Ge(110) surface with each topmost Ge atom bonded to one H atom, etch step (*Ge)(*GeH)2Ge(OH) + H2O(g) + H2O(g) → (*Ge)(*GeH)Ge(OH)2 + *GeH2 + H2O(g) (H2O breaking the Ge-Ge chain bond, with a second H2O as the proton's relay), A_cell = 1.36 nm² by transition-state theory on r2SCAN+rVV10 (remark: this method missed its lab check on barriers; a lower path may exist) -> base-10 logarithm of the first-order rate constant in s⁻¹ for reaction of the adsorbed reactant at 25 °C -25.1, base-10 logarithm of the first-order rate constant in s⁻¹ for reaction of the adsorbed reactant at 250 °C -9.5, base-10 logarithm of the first-order rate constant in s⁻¹ for reaction of the adsorbed reactant at 600 °C -1.3
W(110) with a 0.5 ML p(2×1) O overlayer in threefold hollow sites, reaction NH3 → NH2* + H* (dissociative adsorption), in-plane supercell area 1.13 nm² by transition-state theory on RPBE//r2SCAN+rVV10 (remark: r2SCAN+rVV10 missed its lab check on barriers) -> log₁₀ of the first-order rate constant for reaction from the adsorbed state, in s⁻¹, at 400 °C 4.7